Formula; Space group; Functional; Formation energy from the elements [eV/atom]
orthorhombic Pa3AsN4; Cmcm, No. 63; DFT-r2SCAN; -1.91
orthorhombic Er5Rh2Te2; Cmce, No. 64; r2SCAN+rVV10; -1.15
Ir2SbAsS2; R3; r2SCAN+rVV10; -0.64
ScAlW3O12; P213; DFT-r2SCAN; -2.67